Calculated properties

[r²SCAN+rVV10] Pt2SbTe3 in P-3m1: exfoliation energy = 47.6 meV/Å², exfoliation energy = 225 meV/atom, layer states at Fermi level = 0.56 per eV per atom, layer work function = 4.50 eV, layer thickness between outermost nuclei = 2.75 Å
[r²SCAN+rVV10] MoTeSe in P6_3mc: exfoliation energy = 25.0 meV/Å², exfoliation energy = 84 meV/atom, layer step in vacuum level = 0.79 eV, layer thickness between outermost nuclei = 3.45 Å, layer strain when freed = 0.0 %
[r²SCAN+rVV10] lead(II) iodide (PbI2) in P-3m1: exfoliation energy = 11.4 meV/Å², exfoliation energy = 68 meV/atom, layer ionisation energy = 6.62 eV
[r²SCAN+rVV10] Sr6AgN in C2/m: exfoliation energy = 51.5 meV/Å², exfoliation energy = 330 meV/atom, layer states at Fermi level = 0.41 per eV per atom, layer work function = 2.79 eV, layer net moment = 1.24 μB per formula unit
[r²SCAN+rVV10] YAgP2Se6 in P-31c: exfoliation energy = 16.2 meV/Å², exfoliation energy = 61 meV/atom, layer ionisation energy = 6.00 eV, layer electron affinity = 4.04 eV
[r²SCAN+U+rVV10] Fe(SO4)2 in C2/m: exfoliation energy = 20.9 meV/Å², exfoliation energy = 41 meV/atom, layer ionisation energy = 9.27 eV, layer electron affinity = 9.11 eV
[r²SCAN+rVV10] MnFeSe4 in C2/m: exfoliation energy = 21.9 meV/Å², exfoliation energy = 79 meV/atom, layer states at Fermi level = 0.09 per eV per atom, layer band overlap = 0.09 eV
[r²SCAN+U+rVV10] V3ICl7 in P3m1: exfoliation energy = 11.0 meV/Å², exfoliation energy = 45 meV/atom, exfoliation energy from a better stacking = 11.7 meV/Å², layer step in vacuum level = 0.32 eV, layer thickness between outermost nuclei = 3.30 Å
[r²SCAN+rVV10] MgSe2O6F2 in P-3: exfoliation energy = 12.5 meV/Å², exfoliation energy = 26 meV/atom, layer ionisation energy = 9.07 eV, layer electron affinity = 4.26 eV
[r²SCAN+rVV10] ScGeTe3 in P21/m: exfoliation energy = 19.0 meV/Å², exfoliation energy = 55 meV/atom, exfoliation energy from a better stacking = 21.0 meV/Å², layer states at Fermi level = 0.34 per eV per atom, layer work function = 5.43 eV
[r²SCAN+rVV10] BiRhS2 in P3m1: exfoliation energy = 65.8 meV/Å², exfoliation energy = 175 meV/atom, exfoliation energy from a better stacking = 69.7 meV/Å², layer states at Fermi level = 0.16 per eV per atom, layer step in vacuum level = 3.20 eV
[r²SCAN+rVV10] molybdenum ditelluride (MoTe2) in P6_3mc: exfoliation energy = 20.8 meV/Å², exfoliation energy = 76 meV/atom, exfoliation energy from a better stacking = 22.5 meV/Å², layer ionisation energy = 5.08 eV
[r²SCAN+U+rVV10] VTeO4 in P21/c: exfoliation energy = 58.7 meV/Å², exfoliation energy = 178 meV/atom, exfoliation energy without relaxing the layer = 80.0 meV/Å²
[r²SCAN+rVV10] CaZnAsCl in R-3m: exfoliation energy = 13.0 meV/Å², exfoliation energy = 24 meV/atom, layer ionisation energy = 5.06 eV, layer electron affinity = 3.69 eV, layer thickness between outermost nuclei = 9.77 Å
[r²SCAN+rVV10] BiUSe4 in C2/m: exfoliation energy = 15.9 meV/Å², exfoliation energy = 79 meV/atom, exfoliation energy from a better stacking = 16.1 meV/Å²
[r²SCAN+rVV10] Sr6RhPd in Amm2: exfoliation energy = 48.8 meV/Å², exfoliation energy = 265 meV/atom, layer states at Fermi level = 0.55 per eV per atom, layer work function = 2.81 eV, layer thickness between outermost nuclei = 4.48 Å